Simulation summary

intermetallic Sc4Ga13 (space group Cmmm, #65) was studied in r²SCAN, where its mass density equals 6.05 g/cm^3, its formation energy ΔEcp relative to the most competing phases equals 105 meV/atom, its E_coh equals 3.50 eV atom⁻¹ and its N(EF) equals 0.35 per eV per atom.
Within r2SCAN+U, Co7O8 (space group I-4m2) is found to have a mass density of 4.91 g/cm^3.
the calcium iron fluoride Ca2FeF6 (space group P-3m1, #164) was studied in r²SCAN, where its mass density equals 3.69 g/cm^3, its formation energy ΔEcp relative to the most competing phases equals 48 meV/atom and its E_coh equals 5.14 eV atom⁻¹.
the potassium silver fluoride K2Ag2F9 (space group C2/m, #12) was studied in r²SCAN, where its mass density equals 3.79 g/cm^3, its formation energy ΔEcp relative to the most competing phases equals 67 meV/atom and its E_coh equals 2.91 eV atom⁻¹.